First-principles data

Ga$_{5}$MgO$_{8}$ [F$\bar{4}$3m] was studied in r²SCAN, where its reflectance contrast between polarisations at 633 nm equals 0 points and its color coordinate difference a* − b* equals 20.9. Within r²SCAN, Bi$_{3}$Sr$_{5}$O$_{12}$ [P$\bar{1}$] is found to have a reflectance contrast between polarisations at 633 nm of 7 points, a ⟨ε$_{2}$^inter⟩ (λ = 800–2500 nm) of 0.6, a ⟨σ$_{abs}$⟩/V over the 700–1350 nm band for a small sphere in H₂O of 2.34 μm² per μm³ and a ⟨σ$_{abs}$⟩/V over the 400–700 nm band for a small sphere in H₂O of 7.2 μm² per μm³. Within r²SCAN, anti-ThCr2Si2-type BiLa$_{2}$O$_{2}$ is found to have a reflectance contrast between polarisations at 633 nm of 24 points, a ⟨ε$_{2}$^inter⟩ (λ = 800–2500 nm) of 0.3, a ⟨σ$_{abs}$⟩/V over the 700–1350 nm band for a small sphere in H₂O of 28.07 μm² per μm³ and a ⟨σ$_{abs}$⟩/V over the 400–700 nm band for a small sphere in H₂O of 6.2 μm² per μm³. Within GGA-PBEsol, ZnSc$_{2}$N [P6$_{3}$/mmc] (wavelength: 633, thickness: 10) is found to have a reflectance contrast between polarisations at 633 nm of 1 points and a color coordinate difference a* − b* of -5.4. MgZr5N6 [C2/m] was studied in r2SCAN+rVV10, where its reflectance contrast between polarisations at 633 nm equals 9 points. Within r²SCAN, AuGeTe [Pmn2$_{1}$] (wavelength: 633, thickness: 10) is found to have a reflectance contrast between polarisations at 633 nm of 2 points. Within GGA-PBEsol, LaB$_{2}$C$_{2}$ [P4/mbm] (wavelength: 633, thickness: 10) is found to have a reflectance contrast between polarisations at 633 nm of 2 points, a ⟨σ$_{abs}$⟩/V over the 400–700 nm band for a small sphere in H₂O of 14.4 μm² per μm³, a ⟨σ$_{abs}$⟩/V over the 700–1350 nm band for a small sphere in H₂O of 17.8 μm² per μm³ and a ⟨ε$_{2}$^inter⟩ (λ = 800–2500 nm) of 3.8. rock salt ThN (wavelength: 633, thickness: 10) was studied in r²SCAN, where its reflectance contrast between polarisations at 633 nm equals 0 points. Within r2SCAN+rVV10, ScCs$_{6}$S$_{4}$ [P6$_{3}$mc] is found to have a reflectance contrast between polarisations at 633 nm of 3 points. Within r²SCAN, Ca3Ru2O7 [Cmc21] is found to have a reflectance contrast between polarisations at 633 nm of 6 points, a ⟨ε$_{2}$^inter⟩ (λ = 800–2500 nm) of 7.3, a ⟨σ$_{abs}$⟩/V over the 700–1350 nm band for a small sphere in H₂O of 14.12 μm² per μm³ and a ⟨σ$_{abs}$⟩/V over the 400–700 nm band for a small sphere in H₂O of 6.0 μm² per μm³.